DFT results

Calculations on InWN3 (P21/m) with DFT-PBEsol yield a mean distance from the In site to its 6 nearest neighbours of 2.412 Å.
Calculations on Cs2RbInF4 (P2/m) with DFT-HSE06 yield a mean distance from the In site to its 6 nearest neighbours of 2.850 Å.
With DFT-r2SCAN, we obtain for Li2YInSeS3 (Pm) a mean distance from the In site to its 6 nearest neighbours of 2.697 Å.
Calculations on In5GaN6 (P2/m) with DFT-HSE06 yield a mean distance from the In site to its 6 nearest neighbours of 2.304 Å.